PBEsol+DMFT run on tetragonal FeCuS2 [I-4, #82], +3% uniaxial deformation along [001] finished: calculated band gap Eg = 0.0 eV; vs lab value: unstrained FeCuS2 (chalcopyrite, I-42d): band gap 0.53 eV
vdW-DF run on ScInTa2O8 [P2] finished: calculated band gap Eg = 3.6 eV